Simulation summary

- Nb2Cr2C3 [C2/m], (001) surface: r²SCAN γ_surf 2.10 J/m2
- HfNbFe4 [F-43m], (100) surface: r²SCAN γ_surf 2.78 J/m2
- DyNi6Si4 [#187], (10-11) facet, spin-paired calculation: r²SCAN γ_surf 1.88 J/m2
- Mg3CdO4 [#31], (210) facet: r2SCAN+rVV10 γ_surf 1.45 J/m2
- Ag5Ga [C2/m], (100) surface: r²SCAN γ_surf 0.87 J/m2
- lanthanum nickel dicarbide [#38], (100) facet, spin-paired calculation: r²SCAN γ_surf 1.55 J/m2
- B2 caesium auride, (211) facet: r²SCAN γ_surf 0.19 J/m2
- Cu2BeSiTe4 [#121], (112) facet: r2SCAN+rVV10 (remark: may be polar) γ_surf 0.59 J/m2
- Fe3Zn5 [Cmmm], (221) surface: r²SCAN γ_surf 1.49 J/m2
- Hg3SeS2 [#9], (010) facet: r²SCAN γ_surf 0.20 J/m2
- SmCrS3 [#62], (100) facet: r2SCAN+rVV10 γ_surf 0.95 J/m2
- Y2ZnO4 [#12], (001) facet: r²SCAN γ_surf 0.85 J/m2
- VOs [#221], (111) facet: r²SCAN γ_surf 3.21 J/m2
- TlEr3Te2 [#71], (103) facet: r2SCAN+rVV10 γ_surf 0.79 J/m2
- orthorhombic lanthanum titanium trioxide [#62], (100) facet: r²SCAN γ_surf 1.22 J/m2
- K2La2Ti3O10 [I4/mmm], (001) surface: r²SCAN γ_surf 0.22 J/m2
- SrCu3As2 [#12], (001) facet: r²SCAN γ_surf 0.73 J/m2
- CaBeO2 [#19], (010) facet: r²SCAN γ_surf 0.07 J/m2
- TbMn4Al8 [#139], (111) facet: r²SCAN γ_surf 1.57 J/m2
- K2SnTe2 [#36], (110) facet: r2SCAN+rVV10 (remark: perhaps lowered by a distortion) γ_surf 0.32 J/m2
- Sr2Au3As [#44], (120) facet: r²SCAN γ_surf 0.71 J/m2
- ZrSnS3 [#62], (101) facet: r2SCAN+rVV10 γ_surf 0.28 J/m2
- elpasolite-type K2NaGaF6 [Fm-3m], (210) surface: r²SCAN γ_surf 0.57 J/m2
- Cs2Au4Cd5 [#69], (010) facet: r²SCAN γ_surf 0.33 J/m2